{"compound": "orthorhombic CsKPdCl4", "space_group": "Pmmm, no. 47", "system": "under biaxial strain of +3% in the (001) plane, other dimensions fixed", "method": "PBEsol", "static εr": 6}
{"compound": "triclinic Ag2PAsO6", "space_group": "P-1, no. 2", "method": "PBEsol", "remark": "doubtful", "static εr": 17}
{"compound": "rhombohedral SnZrF6", "space_group": "R-3, no. 148", "method": "r²SCAN", "static εr": 15}
{"compound": "cubic ordered Sr0.25Ca0.75O", "space_group": "Pm-3m, no. 221", "method": "PBEsol", "static εr": 21}
{"compound": "cubic zinc hexafluorotitanate", "space_group": "Fm-3m, no. 225", "system": "-3% equibiaxial strain in (001)", "method": "PBEsol", "static εr": 11}
{"compound": "monoclinic YInSc2Al2N6", "space_group": "Cm, no. 8", "method": "PBEsol", "static εr": 43}
{"compound": "Rb2TeO2F4", "space_group": "I4/m", "system": "-2.4% uniaxial strain along [001], other dimensions held", "method": "r²SCAN", "static εr": 5}
{"compound": "monoclinic Ra3Sr2CaSe3Te3", "space_group": "Cm, no. 8", "method": "r²SCAN", "static εr": 12}
{"compound": "orthorhombic Rb2K3LiO2Te", "space_group": "Pmm2, no. 25", "method": "PBEsol", "remark": "doubtful", "static εr": 8}
{"compound": "orthorhombic NbVO5", "space_group": "Pmn21, no. 31", "system": "+0.8% equibiaxial strain in (001)", "method": "PBEsol", "static εr": 102}
{"compound": "tetragonal Na2AlH5", "space_group": "P4/mmm, no. 123", "method": "PBEsol", "static εr": 10}
{"compound": "tetragonal HfThCl8", "space_group": "I-4m2, no. 119", "system": "+1.5% equibiaxial strain in (110)", "method": "r²SCAN+D3(BJ)-ATM", "static εr": 14}